First-principles data

Task: estimate the r2SCAN meta-GGA result for the (010) face of orthorhombic Zr2Ni3Ga5 (space group Cmc21) (non-spin-polarized).
Answer: E_vac − EF 4.60 eV

Task: estimate the r2SCAN meta-GGA result for hexagonal MnPd5 (space group P-62m).
Answer: shear modulus μ 52 GPa and tensile modulus 140 GPa

Q: What does HSE06 hybrid DFT give for orthorhombic RbEr2Cu3Se5 (space group Cmcm) (remark: 4f levels left out)?
A: The calculated electronic band gap is 1.97 eV.

Q: What does HSE06 hybrid DFT give for monoclinic C4O2S4 (space group P21/c)?
A: The calculated Eg (direct) is 3.46 eV.